Calculated properties

adsorbate-free m-HfO₂(1̄11), etch step SF6(g) → 3 F (each on 1 Hf) + SF3 (near the surface, with no covalent bond to it), where the SF3 is held as a cation (SF6 breaking its S-F bond), 1.31 nm² cell
functional: r2SCAN+rVV10
remark: not checked against measurements
adsorption energy before reaction (negative if bound): -0.45 eV

clean Si(100)-p(2×2) surface with asymmetric dimers, surface Si atom (bonded to 3 Si, and to S of the adsorbate; 0.3 Å below the adsorbate-free surface's top heavy atom) beside reacted SF4 (split into FS (on Si) and 3 × F (on Si)), coverage 0.85 per nm²
functional: HSE06 ΔSCF on r2SCAN+rVV10 geometries
remark: its lab check passed, but had no case like this; other products may be lower
core-level Si 2p3/2 binding energy (from the vacuum level of the adsorbate-free surface, calibrated to one measured line): 104.63 eV
core-level Si 2p3/2 binding-energy shift (relative to the substrate's own line): 0.33 eV

the aqueous equilibrium [Co(NO3)(H2O)5]⁺ + NO3⁻ ⇌ [Co(NO3)2(H2O)3] + 2 H2O, ligand, in any protonation state: nitrate
functional: ωB97M-V/SMD//B3LYP-D4 with no outer waters
remark: this method missed its lab check; the method's mean absolute error on like measurements is 8.1 log units
log10 of the binding constant at 25 °C: 1.0
standard Gibbs energy of reaction at 25 °C: -5.9 kJ/mol

alpha-Al2O3 in R-3c, P on O's site, net spin 1 μB at charge +2 and 0 μB at charge +1, in a metastable form at charge +1
functional: DD-r2SCAN
remark: one charge is never the lowest (negative U); such values missed their lab check
emission width at 0 K (electron capture at charge +2): 0.75 eV
emission width at 0 K (hole capture at charge +1): 0.67 eV

free-standing wurtzite (P6_3mc) AlN(101̄0) slab with 3 cation layers, bare
functional: r2SCAN+rVV10
remark: not checked against measurements; it may have no barrier to the lower form; only metastable
mean bond length of N bound to 3 cations (at the surface): 1.80 Å
mean Bader charge of N bound to 3 cations (at the surface): -2.33 e
mean bond length of N bound to 4 cations (at the surface): 1.88 Å
mean Bader charge of N bound to 4 cations (at the surface): -2.43 e

amorphous In-Ga-Zn-O (In:Ga:Zn = 2:1:1), O atom (bonded to 3 In at 2.07 to 2.14 Å), defect-free, quenched sample 3
functional: r2SCAN with semicore states
remark: such values missed their lab check; a learned potential made the glass
quadrupole coupling C_Q of ¹⁷O: 5.29 MHz

Si(001)-(2×1)-H surface, reaction Ge2H6(g) + H* → GeH3* + GeH4(g) (exchange with a surface group; the molecule's Ge atom gives one of its own H atoms to the leaving group, and takes the surface's) at a surface Ge atom next to Ge, 2.36 nm² cell
functional: transition-state theory on ωB97M-V//r2SCAN+rVV10 with a CCSD(T) cluster correction
remark: not checked against measurements
log10 of the rate constant of crossing the barrier in s⁻¹ (from the adsorbed state, 800 °C): 5.5
log10 of the rate constant of crossing the barrier in s⁻¹ (from the adsorbed state, 1000 °C): 6.9

monoclinic InAl₇N₈ in #8, Sb(Al) defect, an ordered alloy, on the 2a site with 4 N neighbours at a mean 1.91 Å
functional: DD-RSH-CAM
remark: a charge may not be stable
transition level above valence band (+2/+1): 3.33 eV
transition level below conduction band (+2/+1): 1.89 eV
transition level above valence band (+1/0): 3.42 eV
transition level below conduction band (+1/0): 1.81 eV
transition level above valence band (0/-1): 4.96 eV
transition level below conduction band (0/-1): 0.27 eV

CH₃O adsorbed on Al/Ir-terminated IrAl(110), 1.02 nm² cell
functional: r2SCAN+rVV10//rev-vdW-DF2
remark: not checked against measurements; the surface itself rearranges; at best metastable in rev-vdW-DF2; may be far too high, as forms that rebuild the surface were set aside
mean formation energy per adsorbate (12.7 per nm², against CH4(g), H2O(g) and H2(g)): 1.03 eV

gas-phase dissociative ionization e⁻ + BF3(SMe2) → BF3 + Me2S⁺ + 2 e⁻
functional: r2SCAN-D4//ωB97X-D3(BJ)
remark: not checked against measurements
thermochemical threshold energy at 0 K: 8.89 eV

tetragonal HfSiO₄ in #141, Si(Hf)–Hᵢ pair, charge +1, C1 symmetry, atom: the defect's H, with 1 O as neighbours
functional: r2SCAN
distance H···O (to the nearest acceptor that the O-H faces): 1.75 Å
distance O···O (to the nearest acceptor that the O-H faces): 2.69 Å
angle O-H···O (to the nearest acceptor that the O-H faces): 157 degrees

the aqueous cleavage of the Si-O bond of Si(CH3)2F-OSiH3 (a cluster model of a low-k organosilicate) by OH⁻, 3 further explicit waters, etchant at 1 mol/L, associative path
functional: DLPNO-CCSD(T)/CBS//B3LYP-D4 plus ωB97M-V/SMD solvation
remark: this method missed its lab check
Gibbs energy of the reactant complex relative to the separated reactants (25 °C): 40.0 kJ/mol
Gibbs energy of the first transition state relative to the separated reactants (Si-O forms, 25 °C): 54.9 kJ/mol
Gibbs energy of the intermediate relative to the separated reactants (adduct, 25 °C): 22.0 kJ/mol
Gibbs energy of the second transition state relative to the separated reactants (Si-O breaks, 25 °C): 32.3 kJ/mol
Gibbs energy of the product complex relative to the separated reactants (25 °C): -3.9 kJ/mol